Within DFT (r2SCAN), Ti5MnCo6 (Cmmm, orthorhombic) is found to have a bulk modulus of 163 GPa.

TlTaS3 (Pnma, orthorhombic) was studied in DFT (r2SCAN), where its bulk modulus equals 34 GPa.